Pr2EuS4 in I-42d was studied in PBE+U, where its formation energy equals -2.37 eV per atom. Within LDA, GePb3 in P2/m is found to have a volume of 26.9 Å³ per atom. SnSi2O6 in C2 (+1.2% isotropic strain within the (010) plane) was studied in PBE, where its volume equals 15.2 Å³ per atom. NiPdPtFe in Pmmm (under 4 GPa) was studied in WC, where its calculated band gap equals 0.00 eV. Within PBE+D3, Sn2GeSi in P-4m2 (+0.5% biaxial strain in the (001) plane) is found to have a volume of 28.6 Å³ per atom. Bi2YLuO6 in P3m1 was studied in SevenNet-l3i5 (machine-learned potential), where its lowest optical phonon at the zone centre (negative if imaginary) equals 41.74 cm⁻¹. Within MACE-MPA-0 (machine-learned potential), Pb8S7Se in P2/m (+1.5% biaxial strain in the (001) plane) is found to have a volume of 28.0 Å³ per atom. Within PBE, tetragonal TiBaO3 is found to have a calculated smallest direct gap of 2.362 eV. Measurements on TiBaO3 (P4mm) find a smallest direct gap of 3.13 eV (tetragonal, single crystal, 298 K, from k^2 extrapolation, optical absorption edge). W3Ta5 in P2/m was studied in PET-MAD-S 1.6 (machine-learned potential) (remark: without LO-TO splitting), where its highest zone-center phonon frequency equals 157 cm⁻¹. BiLiO2 in R-3m was studied in r2SCAN, where its calculated band gap equals 1.55 eV. Within PBEsol, Co3Fe5 in Im-3m is found to have a formation energy of -0.03 eV per atom. NbTaAgLiO6 in R3 was studied in PET-MAD-S 1.6 (machine-learned potential), where its volume equals 11.5 Å³ per atom.